At the DD-PBE0 on r²SCAN geometries level, an isolated Cu atom dissolved in compacted a-SiO2 (charge -1, Fermi level at mid-gap, mean over cells' lowest sites) (remark: not checked against measurements; the glass is a bond-switching model) shows a dissolution energy with respect to a free Cu atom of 1.59 eV.

At the r²SCAN+rVV10 on rescaled r²SCAN geometries level, O trapped at a vacancy of Ta in TaC (space group Fm-3m) (O next to 5 Ta, host C displaced off the lattice sites, including the vacancy's formation, O taken from H2O with release of H2, removed Ta referred to the pure element) (remark: not checked against measurements) shows a heat of solution without zero-point correction of 5.06 eV and a solution energy with zero-point vibrational energy (ZPVE) evaluated at the r2SCAN level of 4.82 eV.

At the HSE06 on r²SCAN geometries level, an extra Ru atom in amorphous Si2N2O (charge +1, Fermi level at mid-gap, mean over cells' lowest sites) (remark: not checked against measurements; a learned potential made the glass; the guest binds to a flaw of the glass in some cells; the glass settled further in some cells) shows a dissolution energy with respect to a free Ru atom of -2.24 eV.

According to r²SCAN+rVV10 on rescaled r²SCAN geometries, F trapped at a vacancy of N in HfN (space group Fm-3m, no. 225) (F next to 6 Hf, including the vacancy's formation, F taken from HF with release of H2, removed N referred to the pure element) (remark: not checked against measurements) has a heat of solution without zero-point correction of 4.17 eV and a solution energy with zero-point vibrational energy (ZPVE) evaluated at the r2SCAN level of 4.09 eV.

According to r²SCAN on r²SCAN+rVV10 geometries, one H2O molecule in hydrogenated amorphous silicon, with 10% H (modelled as H12Si108) (at one cell's lowest site, centred 2.69 Å from the nearest atom of the undisturbed glass, closest contact H to H 1.89 Å) (remark: not checked against measurements; a learned potential made the glass; for the intact gas, which may also react with the glass) has a solution energy E_sol (gas-phase reference, negative = bound) of -0.30 eV.

At the r²SCAN+rVV10 level, one Cl2 molecule in amorphous organosilicate dielectric (SiCOH) averaging 0.33 methyl groups per silicon atom (simulated as Si30C10O55H30) (at one cell's lowest site, centred 2.6 Å from the nearest atom of the undisturbed glass, closest contact Cl to H 2.91 Å) (remark: not checked against measurements; the glass is a bond-switching model) shows a solution energy E_sol (gas-phase reference, negative = bound) of -0.50 eV and a ZPE correction to E_sol of 0.02 eV.

At the DD-PBE0 on r²SCAN geometries level, an Cu atom inserted into amorphous Si4O5N2 (charge +2, Fermi level at mid-gap, mean over cells' lowest sites) (remark: not checked against measurements; a learned potential made the glass) shows a dissolution energy with respect to a free Cu atom of 0.24 eV.

According to HSE06 on r²SCAN geometries, an Mo atom inserted into amorphous GeSe2 (charge +3, Fermi level at mid-gap, mean over cells' lowest sites) (remark: not checked against measurements; a learned potential made the glass; the guest binds to a flaw of the glass in some cells; the glass settled further in some cells; charge or spin leaves the guest in some cells) has a dissolution energy with respect to a free Mo atom of -2.98 eV.